DFT results

Compound, Space group, System, Method, Remark, Result
clean Si(100) surface with the p(2×2) buckled-dimer reconstruction, -, "one impact of a neutral 5 eV H atom, incidence ⊥ surface, top-layer Si 1.79 Å off the incident axis, another Si 0.84 Å off it at depth 1.4 Å, slab T = 0 K, depth from the top host atom (+ below, − above)", r2SCAN molecular dynamics, "the total energy wasn't well conserved; one trajectory, not a mean", ΔE_pot(t = 0.3 fs) -0.13 eV; ΔE_pot(t = 2.3 fs) -0.35 eV; ΔE_pot(t = 4.2 fs) -0.78 eV; ΔE_pot(t = 6.1 fs) -1.40 eV; ΔE_pot(t = 7.9 fs) -1.32 eV; ΔE_pot(t = 9.8 fs) -0.13 eV
2-atom Mo cluster on bare C54-TiSi2(001), -, "lowest-energy structure found, unreacted with the surface", PBEsol, "the same calculation in r2SCAN+rVV10 missed its lab check; rests on an intact structure that is metastable against reacting with the surface; the thin slab distorts; the surface is metastable, as it has a lower form", "energy released per atom when isolated adatoms aggregate into the cluster (positive if exothermic) 0.42 eV; reaction energy for cluster(N) → cluster(N−1) + isolated adatom, all adsorbed 0.84 eV; E_form per atom (vs. bulk metal) 1.67 eV; cluster binding energy per atom with respect to atoms in vacuum (> 0 if bound) 5.45 eV"
reaction CHCHCHCHCHCHCCH* + O* → CHCHCHCHCHCHCC* + OH* on the Cu(111) surface, -, -, rev-vdW-DF2, "this method missed its lab check; close to its periodic image, so may depend on the cell's size", activation energy Ea (reference: reactants adsorbed separately) 0.72 eV
a-In–Ga–Zn–O with cation ratio In:Ga:Zn = 2:2:1, -, "O atom (bonded to 1 In, 2 Ga and 1 Zn at 1.92 to 2.26 Å), sample 2, generated by quenching, no defect introduced", r2SCAN with semicore states, such values missed their lab check; a learned potential made the glass, ¹⁷O NMR quadrupolar coupling parameter C_Q -2.53 MHz
w-aluminum nitride, -, "O-on-N substitution, charge 0, spin 1/2, about Cs symmetry, nucleus: Al with 3 N at 1.88 to 1.94 Å and 1 O at 2.03 Å, with the most spin, mean of 2 alike", HSE06, this charge is never the stable one, e²qQ/h of ²⁷Al 9.49 MHz; quadrupolar asymmetry parameter ηQ 0.17; net spin within the atom's Voronoi cell 0.199 electrons; integrated s spin density inside the atomic PAW sphere 0.021 electrons; net p-electron spin within the atom's projector augmented-wave sphere 0.036 electrons; d contribution to the site's PAW-sphere spin magnetisation 0.012 electrons
"loss of one H atom from adsorbed CH2CH(CH)O to the Mo(321) surface, leaving CH2CH(C)O* and H*", -, -, harmonic transition-state theory on rev-vdW-DF2, this method missed its lab check on barriers, "lg(k_fwd/s⁻¹) at 200 °C 11.2; lg(k_fwd/s⁻¹) at 300 °C 11.6; lg(k_fwd/s⁻¹) at 400 °C 11.9; log10 of the reverse rate constant in s⁻¹ at 300 °C, per site at unit coverages 4.3"
Ba3Sn5, Cmcm, "r2SCAN structure, axes b < a < c", LAK + Boltzmann transport with a constant mean free path, the same calculation in r2SCAN missed its lab check, nH(295 K) from the magnitude of the mean Hall coefficient 1.70 ×10²² cm⁻³; Hall mobility per nm of mean free path at 295 K 0.903 cm2/V·s
hexagonal silicon carbide, #186, "single Shockley stacking fault (1SSF) (3,1) on the (0001) plane, 4H structure, Zhdanov numbers read going to the Si-terminated face, +3% strain perpendicular to the plane (tension positive), mechanical work at that constant stress taken into account", HSE06 on r2SCAN geometries, not checked against measurements, fault energy per unit area 12.5 mJ/m²
cubic lead, #225, crystal structure from r2SCAN, r2SCAN + SOC, -, vF (Fermi-surface average) 13.4 ×10⁵ m/s
gaseous TiCl4(OH2), -, name: aquatetrachlorotitanium, ωB97M-V//ωB97X-D3(BJ), not checked against measurements; far from the other functionals, vertical electron detachment energy of the anion 3.64 eV
a-In–Ga–Zn–O with cation ratio In:Ga:Zn = 3:1:2, -, "36 In atoms, sample 7, generated by quenching, no defect introduced", r2SCAN, not checked against measurements; a learned potential made the glass, SD over atoms of the In 1s chemical shift (initial state) 0.25 eV; lowest initial-state In 1s core-level shift (CLS) with respect to the mean binding energy -0.58 eV; largest upward shift of the In 1s core-level binding energy from its site-averaged value (initial-state model) 0.66 eV
zinc-blende gallium arsenide, #216, Y-on-Ga substitution, r2SCAN with HSE06 band edges, -, only stable charge state 0.00 e